According to HISS, a silicon dangling bond with one oxygen and two silicon neighbors close to the interface of a HfO2/SiO2 bilayer on Si(001) (model 2) (0.5 Å into the Si from interface 1, the upper (001) face of Si against SiO2, total charge -1, reaction: Si-H + H in a bond of the channel → bare Si + H2) (remark: one path at one site in one model; the bonds that change differ from those named; an end point may not be fully relaxed; the products have a lower arrangement; the same calculation in HSE06 missed its lab check) has an energy of the final state relative to the neutral dangling bond alone, H2 in the gas and an electron at the conduction edge of Si of 0.13 eV.